When tetragonal ordered AlSb0.5P0.5 in I-42d (2 GPa) is calculated with DD-PBE0, the strong-absorption onset (α = 10 μm⁻¹) is 2.850 eV, the R at 589 nm is 29.23 %, the 589 nm refractive index is 3.349, the optical constant k at λ = 589 nm is 0.127, the 193 nm refractive index is 1.348 and the optical constant k at λ = 193 nm is 2.670. When orthorhombic WMoIrCu in Pmm2 is calculated with PBEsol, the V/N is 14 A^3/atom. We ran MACE-MPA-0 (machine-learned potential) on orthorhombic LaMnIrP2 in F222 (remark: without LO-TO splitting) and found that its top zone-centre optical mode is 323 1/cm. We ran PBEsol on tetragonal YPt2B2C (yttrium platinum borocarbide) in I4/mmm and found that its C33 is 385.8 GPa, its C44 is 62.42 GPa, its VRH Poisson's ratio is 0.323, its aggregate compressional wave velocity V_P is 5.510 km/s, its isotropic aggregate V_S is 2.817 km/s and its elastic-constant Debye temperature T_D is 403.3 K. When Na4K2I5Cl in C2/m (on the lattice of Na4Ag2I5Cl) is calculated with PBEsol, the conduction-band effective mass is 0.30 m_0. We ran GW (G₀W₀@r²SCAN) on orthorhombic ordered Ba0.25Sr0.75O2 in Fmmm and found that its calculated VBM–CBM gap is 5.0 eV. When Pb3Cd2Se5 in R-3m is calculated with PBEsol, the V/N is 26 A^3/atom. When orthorhombic Y2CrNiGe4 in Amm2 is calculated with HISS (remark: not the ground state; doubtful: it relaxed to a cell whose proportions differ from the given one's by over 8%), the magnetic moment is 0.5 Bohr magnetons per atom. When KAgC2 in P42/mmc is calculated with r2SCAN, the G_H is 12.71 GPa, the Young's modulus E in the Hill approximation is 33.19 GPa, the C11 is 168.9 GPa, the C12 is 5.02 GPa and the C13 is 6.32 GPa. When orthorhombic ZnSiP2 (zinc silicon diphosphide) in Pna2_1 (uniaxial strain ∥ [100]: -1.5%) is calculated with r²SCANh, the calculated VBM–CBM gap is 2.1 eV. Measurements on unstrained ZnSiP2 (chalcopyrite, I-42d) find a band gap of 2.05 eV (single crystal, 298 K, approximate value). When cubic YSe (yttrium monoselenide) in F-43m is calculated with BLYP, the aggregate compressional wave velocity V_P is 3.784 km/s, the isotropic aggregate V_S is 1.504 km/s and the elastic-constant Debye temperature T_D is 156.3 K. When trigonal WNbSi3C5 in P3m1 is calculated with r2SCAN, the density of states N(E) averaged over approximately E_F ± 0.2 eV is 0.298 states/eV per atom.